vdW-DF2 run on PtSn2NbSe8 [P2/m] finished: density of states within about 0.4 eV of the Fermi energy = 0.362 states/eV per atom
PBEsol run on AgNi2S4 [P2/m], -1.6% biaxial strain in the (001) plane finished: density of states within about 0.4 eV of the Fermi energy = 0.427 states/eV per atom, strain energy = 3.146 meV/atom, mean in-plane stress (negative in compression) = -1.703 GPa
r²SCAN run on Ni2PtFe2Mn [P4mm], +1% biaxial strain in the (001) plane (remark: doubtful) finished: density of states within about 0.4 eV of the Fermi energy = 0.622 states/eV per atom, maximum site-projected spin moment = 3.742 Bohr magnetons
HSE06 run on PuGe3 [Pm-3m] (remark: not the ground state) finished: density of states within about 0.4 eV of the Fermi energy = 0.426 states/eV per atom, maximum site-projected spin moment = 4.796 Bohr magnetons
LDA run on Mo3ZrS6Te2 [P3m1] finished: density of states within about 0.4 eV of the Fermi energy = 0.204 states/eV per atom
HSE06 run on WMo2Si3C6 [P3m1] finished: density of states within about 0.4 eV of the Fermi energy = 0.302 states/eV per atom
PBEsol run on Ir2ZrSiGe [I4mm], on the lattice of ZrNi2SiGe finished: density of states within about 0.4 eV of the Fermi energy = 0.328 states/eV per atom
PBEsol run on ordered Sr1.5Ca1.5Pb5 [C2] finished: density of states within about 0.4 eV of the Fermi energy = 0.478 states/eV per atom